monoclinic HfO2 (P21/c), Mg on Hf's site, net spin 2 μB at charge +2 and 1 μB at charge +1; HSE06 + one-dimensional multiphonon theory (remark: the same atoms are lower as another defect; the host also self-traps holes; from an extrapolated curve; such values missed their lab check badly, and real capture can be far faster); direct non-radiative multiphonon capture cross-section for holes at room temperature, defect initially in charge state +1: 1.9e-19 cm²; direct non-radiative multiphonon capture cross-section for holes at 150 K, defect initially in charge state +1: 5.3e-22 cm²; direct non-radiative multiphonon capture cross-section for holes at 450 K, defect initially in charge state +1: 2.6e-18 cm²; hole capture coefficient Cp at room temperature by direct multiphonon capture, initial charge state +1: 1.3e-12 cm³/s; activation energy of the hole capture cross section near 300 K for charge state +1: 0.19 eV